gas-phase reaction SeHBr → Se + HBr
functional: transition-state theory on ωB97M-V//PBE0-D3(BJ)
remark: not checked against measurements; spin-contaminated; the products need a change of spin
base-10 logarithm of the high-pressure limiting rate constant (in s⁻¹) at 200 °C: -9.2
base-10 logarithm of the high-pressure limiting rate constant (in s⁻¹) at 300 °C: -5.2
base-10 logarithm of the high-pressure limiting rate constant (in s⁻¹) at 400 °C: -2.4

gas-phase reaction ZnCl(NHiPr) → ZnCl(NH2) + propene
functional: transition-state theory on CCSD(T)//PBE0-D3(BJ)
remark: not checked against measurements
base-10 logarithm of the high-pressure limiting rate constant (in s⁻¹) at 200 °C: -17.3
base-10 logarithm of the high-pressure limiting rate constant (in s⁻¹) at 300 °C: -12.0
base-10 logarithm of the high-pressure limiting rate constant (in s⁻¹) at 400 °C: -8.2

the gas-phase reaction ZnMe(nBu) → ZnHMe + C4H8, C4H8: 1-butene
functional: transition-state theory on CCSD(T)//PBE0-D3(BJ)
remark: not checked against measurements
base-10 logarithm of the high-pressure limiting rate constant (in s⁻¹) at 200 °C: -7.4
base-10 logarithm of the high-pressure limiting rate constant (in s⁻¹) at 300 °C: -3.9
base-10 logarithm of the high-pressure limiting rate constant (in s⁻¹) at 400 °C: -1.3

gas-phase reaction SiMe3(NEt2) → SiMe3(NHEt) + C2H4
functional: transition-state theory on ωB97M-V//PBE0-D3(BJ)
remark: not checked against measurements
base-10 logarithm of the high-pressure limiting rate constant (in s⁻¹) at 200 °C: -17.7
base-10 logarithm of the high-pressure limiting rate constant (in s⁻¹) at 300 °C: -12.3
base-10 logarithm of the high-pressure limiting rate constant (in s⁻¹) at 400 °C: -8.5